First-principles data

Crystal & Space group & Case & observed & Theory & Remark & Result \\
\hline
Zn16Si8O31Te & P1, No. 1 & - & - & r2SCANh & - & magnetization M 0.00 Bohr magnetons per atom \\
Li4TaNb3O12 & R3, No. 146 & zirconium dopant on a niobium site (Zr_Nb) & - & r2SCAN, against HSE06's band edges & - & donor ionisation energy (EC − ED) 4.00 eV; trap depth of the deepest defect level, relative to the nearest band edge 1.04 eV; acceptor ionization energy ΔEA from the valence band edge 1.04 eV; classical barrier for nonradiative carrier capture 1.33 eV; acceptor-related emission peak energy 2.70 eV \\
MnPt4Zn3 & I4/mmm, No. 139 & - & - & r2SCAN, for its lowest face & - & surface energy 1.53 J m-2; electron work function 4.92 eV \\
AuP2 & P2_1/c, No. 14 & - & - & HSE06 & - & calculated bandgap energy 0.52 eV \\
ordered Mg0.75Cd0.25Se & P-43m, No. 215 & - & - & r2SCAN+rVV10 & - & magnetization M 0.00 Bohr magnetons per atom \\
ordered Hf0.5Zr0.5Tc & Fm-3m, No. 225 & (211) surface & - & r2SCAN & - & work function 3.79 eV \\
Sc3ZrO6 & P2_1/m, No. 11 & - & - & r2SCAN & - & formation energy per atom -3.67 eV per atom \\
CuGeSiP3 & Cm, No. 8 & (20-1) surface & - & r2SCAN+rVV10 & - & surface energy per unit area 0.99 J m-2 \\
Ag2HgGeTeS3 & P1, No. 1 & - & - & a search for surface states (r2SCAN+rVV10) & may differ on a face or cut of like energy; a learned potential puts a cut that couldn't be used 0.12 J/m² lower & semilocal-DFT surface bandgap 0.60 eV \\
Ba24SnGe7O40 & I-4m2, No. 119 & - & - & r2SCANh & - & calculated bandgap energy 3.92 eV \\
Cu24P8OSe16S15 & P1, No. 1 & - & - & r2SCANh & - & formation energy per atom -0.34 eV per atom \\
Ga8TaNb7O32 & Cm & (203) surface & - & r2SCAN & - & surface energy per unit area 0.81 J m-2 \\
chalcopyrite silver gallium sulfide & I-42d, No. 122 & - & density 4.7 g/cm³ & PBEsol & - & volumetric mass density 4.79 g cm⁻³; energy above the convex hull of competing phases -71 meV per atom \\
Fe3Co7 & C2/m, No. 12 & (201) surface & - & r2SCAN & - & surface energy per unit area 2.70 J m-2 \\
Zn2SnSiP4 & I-4 & - & - & HSE06 & - & Nv*K* for holes (HSE06) 1.7; smallest eigenvalue of the HSE06 hole effective mass tensor 0.55 m_0; HSE06 hole effective mass along the heaviest direction 0.57 m_0; smallest HSE06-calculated vertical energy distance from the hole band to the next band near the VB edge 0.03 eV; assured valence-band Fermi surface complexity factor Nv*K* from HSE06 1.7; assured hole DOS mass mdh calculated with the HSE06 hybrid functional 0.78 m_0 \\
niobium germanium carbide MAX phase & P6_3/mmc, No. 194 & ISPIN = 1 & - & r2SCAN & - & average volume per atom 14.3 Å³ per atom \\
Ni5Ir & C2/m & - & - & r2SCAN+rVV10 & - & average volume per atom 11.2 Å³ per atom \\
K2Sn2O3 & I2_13, No. 199 & - & - & r2SCAN & - & bulk modulus B 27 GPa \\
Fe6CoGe & R3m, No. 160 & (11-20) surface & - & r2SCAN & - & surface energy per unit area 2.21 J m-2 \\
gamma-Nb4N3 & - & isolated Mo impurity & - & r2SCAN & - & enthalpy of solution of Mo 0.68 eV; heat of solution of molybdenum at its solubility limit 0.69 eV; relaxation volume of the Mo solute -2.0 Å3 \\
Zr2Ir & I4/mcm, No. 140 & - & - & r2SCAN+rVV10 & - & surface energy of the most stable facet and termination 2.02 J m-2; electron work function for the energetically most favorable surface orientation and termination 3.33 eV \\
DyS2 & P4/nmm & - & DyS2 (tetragonal): density 6.48 g/cm³ & r2SCAN & - & volumetric mass density 6.38 g cm⁻³; energy above the convex hull of competing phases 83 meV per atom; electronic DOS g(EF) 0.13 per eV per atom \\
Mg3FeO4 & Pm-3m, No. 221 & - & - & r2SCAN+U & - & shear modulus 85 GPa; modulus of elasticity 218 GPa \\
Ta4Nb2W3 & P-3m1, No. 164 & - & - & r2SCAN & - & shear modulus 63 GPa; modulus of elasticity 174 GPa \\
Al5Ge & Cmmm, No. 65 & (001) surface & - & r2SCAN & - & surface energy per unit area 0.88 J m-2 \\
AgP15 & P-1, No. 2 & tungsten dopant on a phosphorus site (W_P) & - & the study of a defect (r2SCAN+rVV10, along one configuration coordinate) & - & defect emission linewidth (FWHM) at T = 300 K 0.23 eV; HR factor of the defect 6.3 \\
Mg2Ag5Al & Pbam, No. 55 & - & - & LDA & - & shear modulus 33 GPa; modulus of elasticity 90 GPa \\
CdBeSe2 & Pna2_1, No. 33 & - & - & r2SCAN+rVV10 & - & volumetric mass density 5.27 g cm⁻³; energy above the convex hull of competing phases 20 meV per atom; energy of cohesion 3.46 eV per atom \\
Fe2Ni3 & P4/mmm, No. 123 & elements: metals & - & r2SCAN & - & lowest formation energy of an AB + BA antisite defect pair 0.17 eV \\
LiScTe2 & P-3m1, No. 164 & - & - & r2SCAN & - & bulk modulus B 37 GPa \\
MnTh4O4Se5 & C2/m, No. 12 & - & - & r2SCAN & - & average volume per atom 21.8 Å³ per atom \\
Zr4CN3 & R-3m, No. 166 & - & - & r2SCAN & - & shear modulus 166 GPa; modulus of elasticity 408 GPa \\